[DFT-PBE] tetragonal Ir5 Sn7 [I4mm, tetragonal]: E_f = -0.25 eV atom⁻¹
[DFT-PBE] Sr2TiSnO6 [P4/mmm], on the lattice of Ba2TiSnO6: single-crystal elastic constant C33 = 228.9 GPa, single-crystal elastic constant C44 = 83.74 GPa, Poisson's ratio νH in the Hill approximation = 0.220, longitudinal sound velocity vl (polycrystalline) = 6.602 km/s, isotropic aggregate VS = 3.954 km/s, θD from the mean sound velocity = 543.0 K